DFT results

formula  symmetry  method  remark  enthalpy of formation [eV atom⁻¹]
In7AlP8  Fmm2, orthorhombic  mBEEF  -  -0.36
NiPd2Si4  C2/m  DFT (LDA)  doubtful: it includes the strain energy of another functional's geometry  -0.43
CoGa2  Cmcm, orthorhombic  DFT (r2SCAN)  -  -0.15
CuAgHgSiS4  Pc, monoclinic  DFT (r2SCAN)  -  -0.46
Ba2Mg2Ga  C2/c, monoclinic  DFT (r2SCAN)  -  -0.22
ZrIr  Cmcm, orthorhombic  r2SCAN+SOC  doubtful: it includes the strain energy of another functional's geometry  -0.96
HgZnSSe  P2221  hybrid DFT (HSE06)  -  -0.58
Sr2CN2F2  P-3m1  hybrid DFT (HSE06)  -  -2.25
SnSb3Te6  Cm, monoclinic  r2SCAN+D3(BJ)  -  -0.15
TiNb5Ge3  R3  DFT-PBEsol  -  -0.06
CsRb4Br5  Immm, orthorhombic  vdW-DF-cx  doubtful: it includes the strain energy of another functional's geometry  -1.99
CaMgNi2In4  Amm2, orthorhombic  hybrid DFT (HSE06)  doubtful: it includes the strain energy of another functional's geometry  -0.31
Y5Au4Al  P4/mmm, tetragonal  mBEEF  doubtful: it includes the strain energy of another functional's geometry  -0.93
YAl2In3Te6  C2/m, monoclinic  LAK  doubtful: it includes the strain energy of another functional's geometry  -0.50
Hf3Ti5C2N4  P1  DFT-PBEsol  -  -1.38
A15 Nb3Ga  -  DFT (LDA)  doubtful: it includes the strain energy of another functional's geometry  -0.19
NaYSSe  R3m, rhombohedral  r2SCAN+D3(BJ)-ATM  -  -2.12
ScPdAg  Cmcm, orthorhombic  MS-B86bl  doubtful: it includes the strain energy of another functional's geometry  -0.64
AgAlSTe  Cc  WC  -  -0.52
BaMnP  P4/nmm, tetragonal  hybrid DFT (HSE06)  doubtful: it includes the strain energy of another functional's geometry  -0.42
V5Mn6Ge  Cmmm, orthorhombic  BEEF-vdW  doubtful: it includes the strain energy of another functional's geometry  -0.18
Sc6IrSb2  P-62m  rMS-RPBEl  doubtful: it includes the strain energy of another functional's geometry  -0.79
RhAuCuZn  F-43m, cubic  r2SCAN+D3(BJ)+SOC  -  -0.22
Hf5ScAu8  Amm2  hybrid DFT (HSE06)  -  -0.58
ZnNbF6  R-3, rhombohedral  PET-MAD-S 1.6 (machine-learned potential)  -  -2.97
SnGeTe3  Ima2  hybrid DFT (HSE06)  doubtful: it includes the strain energy of another functional's geometry  -0.06
SrPb3TiVO8  Amm2, orthorhombic  DFT-PBEsol  -  -2.12
Ba2Ca7Se3Te6  Cm, monoclinic  r2SCAN+D4  doubtful: it includes the strain energy of another functional's geometry  -2.04
AgCu5  P4/mmm, tetragonal  hybrid DFT (HSE06)  doubtful: it includes the strain energy of another functional's geometry  0.05
Be4SeO7  R3  MACE-MPA-0 (machine-learned potential)  -  -1.21
Sc2ZrCo3  P4/mmm, tetragonal  hybrid DFT (HSE06)  doubtful: it includes the strain energy of another functional's geometry  -0.50
Mg2SeTe  P4/mmm, tetragonal  DFT-PBEsol  -  -0.99